formula & space group & system & method & remark & result \\
\hline
MgAgAl4 & C2/m & +2.4% biaxial strain parallel to (001) & vdW-DF & - & mean atomic volume 18.7 Å^3/atom \\
HfRhPtAu & Pmmm & - & MS-B86bl & - & mean atomic volume 15.9 Å^3/atom \\
CaV2O6 & C2/m & uniaxial strain ∥ [001]: -0.5% & DFT-LDA & - & theoretical band gap Eg 2.73 eV \\
Ru2Cu2Zn3Cd & Fmmm & -1% biaxial strain in the (001) plane & GGA-PBEsol & - & softest optical mode frequency at q = 0 (negative if unstable) 61.80 cm-1 \\
Ca2PbBr6 & C2/m & -1.2% biaxial strain in the (001) plane & rVV10 & - & strain energy per atom 0.985 meV atom⁻¹; average in-plane stress (tensile positive) -0.392 GPa \\
HfTaW4 & Cmmm & lattice parameters set to TiTaW4 values & r²SCAN & - & room-temperature resistivity 6.8 micro-ohm cm \\
B3N2P & I-4m2 & - & GFN1-xTB (tight binding) & - & second-order elastic constant C33 535.2 GPa; second-order elastic constant C44 264.1 GPa; νH 0.173; empirical-model Hv 34.91 GPa; longitudinal acoustic velocity (polycrystalline average) 13.43 km/s; transverse sound velocity vt of the polycrystalline aggregate 8.442 km/s \\
Ca3Au2 & P-3m1 & - & PET-MAD-S 1.6 (machine-learned potential) & - & second-order elastic constant C44 23.62 GPa; νH 0.304; longitudinal acoustic velocity (polycrystalline average) 3.245 km/s; transverse sound velocity vt of the polycrystalline aggregate 1.720 km/s; Debye temperature from elastic constants 188.7 K \\
In2GaP2Sb & I-4m2 & external pressure of 0.5 GPa & GGA-PBEsol & - & mean atomic volume 26.0 Å^3/atom \\
AgAlSiS4 & I-4 & - & SG4 & - & mean atomic volume 20.4 Å^3/atom \\
VNi2Si2 & I4/mmm & lattice parameters set to TaNi2Si2 values & TPSS & - & electronic DOS in a window of about ±0.2 eV centered on the Fermi energy 0.487 states/eV per atom; spin polarisation near the Fermi level -51.44 %; largest atomic spin magnetic moment 0.936 μ_B \\
AcZn2PN4 & I-42m & +1.5% biaxial strain parallel to (100) & r2SCAN+rVV10 & - & strain energy per atom 4.013 meV atom⁻¹; average in-plane stress (tensile positive) 3.366 GPa \\
ordered InAs0.5Sb0.5 & I-42d & - & MACE-MPA-0 (machine-learned potential) & - & mean atomic volume 32.8 Å^3/atom \\
Cd2SnGeBr8 & P-1 & - & HSE & doubtful: it includes the strain energy of another functional's geometry & excess enthalpy over a mechanical mixture of C2/m CdGeBr4 and C2/m CdSnBr4 3.146 meV atom⁻¹ \\
K2AgAs & Cmcm & - & r²SCAN & - & mean high-frequency relative permittivity 6.203; polarization-averaged long-wavelength refractive index 2.490 \\
MgScIrCu & F-43m & - & HSE12s & - & mean atomic volume 16.0 Å^3/atom \\
BaMgRh2N2 & P4/mmm & - & AM05 & doubtful: it includes the strain energy of another functional's geometry & heat of formation -0.07 eV per atom \\
MnFe2Co3 & P2/m & - & optB88-vdW & doubtful: it includes the strain energy of another functional's geometry & heat of formation 0.06 eV per atom \\
InSbTe4 & C2/m & - & GGA-PBEsol & - & softest optical mode frequency at q = 0 (negative if unstable) 38.48 cm-1 \\
CdRhPdZn & F-43m & - & PET-OMAD-S (machine-learned potential) & - & softest optical mode frequency at q = 0 (negative if unstable) 151.3 cm-1 \\
1T-HfS2 & P-3m1 & - & r2SCAN+rVV10 & - & theoretical minimum direct band gap 2.190 eV \\
YTlGeBr6 & P312 & - & GGA-PBEsol & - & Debye temperature from elastic constants 114.9 K \\
Si5C & Imm2 & - & GGA-PBEsol & doubtful & electron-phonon coupling constant λ 0.190; electronic mean free path at T = 300 K 13.06 nm \\
LuSbI6 & C2 & +1% biaxial strain parallel to (001) & r2SCAN+D3(BJ) & without LO-TO splitting & maximum zone-center phonon frequency (no LO-TO splitting) 159 cm-1 \\